DFT results

PBE+D3 predicts that filled skutterudite CeRu₄Sb₁₂ (remark: in its own antiferromagnetic order) has a magnetization M of 0.0 μB/atom.